- FeSn2 (P4/mmm): r²SCAN magnetization M 0.69 Bohr magnetons per atom
- Pb2Mn2Si2O9 (C2221, No. 20): PBE+U magnetization M 0.53 Bohr magnetons per atom
- CrNbS4 (Cmmm): LDA magnetization M 0.36 Bohr magnetons per atom
- Fe2IrPtNi4 (Pmm2, No. 25): GGA-PBEsol magnetization M 1.14 Bohr magnetons per atom
- EuSnN2 (P3m1, No. 156), +1.6% biaxial (0001) strain at constant perpendicular cell length: GGA-PBE magnetization M 1.65 Bohr magnetons per atom
- fcc Co: LDA magnetization M 1.58 Bohr magnetons per atom [expt.: saturation moment per atom 1.7 μB (fcc, bulk phase value)]
- Fe2Ta4S5Se5 (Cm), spins ferromagnetic: PBE+D3(BJ) magnetization M 0.10 Bohr magnetons per atom
- HfNiSn (F-43m, No. 216), in the unit cell of HfPdSn: GGA-PBE magnetization M 0.00 Bohr magnetons per atom
- Ba2ZrFeO6 (Fm-3m, No. 225): GGA-PBE (remark: doubtful) magnetization M 0.40 Bohr magnetons per atom
- RuCo3GeSi3 (R3, No. 146), at 7.5 GPa: GGA-PBE magnetization M 0.12 Bohr magnetons per atom
- Fe2Pd (I4/mmm, No. 139), in the unit cell of Fe2Ni: GGA-PBE magnetization M 1.75 Bohr magnetons per atom
- B2 MnPd: GGA-PBEsol (remark: not the ground state) magnetization M 2.23 Bohr magnetons per atom
- TiVO4 (Pmc21, No. 26), +2% biaxial (001) strain at constant perpendicular cell length: GGA-PBE magnetization M 0.17 Bohr magnetons per atom
- Sr2HfRuO6 (P4/mmm, No. 123), +3% biaxial (110) strain at constant perpendicular cell length: optB88-vdW magnetization M 0.20 Bohr magnetons per atom
- ilmenite (TiFeO3): HSEsol magnetization M 0.80 Bohr magnetons per atom
- VSSe (P3m1, No. 156): HSE (remark: doubtful) magnetization M 0.37 Bohr magnetons per atom
- CrSnTe3 (R-3, No. 148): rev-vdW-DF2 magnetization M 0.60 Bohr magnetons per atom
- cubic Fe3O4, at 6 GPa: GGA-PBEsol magnetization M 0.57 Bohr magnetons per atom [expt.: Fe3O4 (inverse spinel, Fd-3m) at ambient pressure: saturation moment per atom 0.586 μB (low temperature)]
- AgMnF4 (P-43m): revPBE magnetization M 0.00 Bohr magnetons per atom
- Co2Ni2Cu (R3m, No. 160), +1.5% biaxial (0001) strain at constant perpendicular cell length: LDA magnetization M 0.87 Bohr magnetons per atom
- MnNi3 (P4/mmm, No. 123), ε_[001] = -1.6%, uniaxial: GGA-PBE magnetization M 0.00 Bohr magnetons per atom [expt.: unstrained MnNi3 (Cu3Au type, Pm-3m): saturation moment per atom 1.1 μB (0 K, ordered state)]
- Pb2RuTiO6 (I4/m): SCAN magnetization M 0.20 Bohr magnetons per atom
- Zr4Fe4Si5P2 (I4/mmm, No. 139): GGA-PBE magnetization M 0.00 Bohr magnetons per atom
- MnNiAgCd (P4mm, No. 99), in the unit cell of MnNiAgGa: GGA-PBE magnetization M 0.91 Bohr magnetons per atom